DFT results

[r2SCAN] LaCo9Ge4 (#140): site moments (La) = -0.06 μB